DFT results

non-crystalline InGaZnO$_4$, O atom (bonded to 3 In and 1 Zn at 1.91 to 2.27 Å), pristine, quenched model 4 by DFT-r2SCAN (remark: such values missed their lab check; a learned potential made the glass) -> nuclear quadrupole coupling constant C_Q of ¹⁷O 2.39 MHz, η$_Q$ 0.42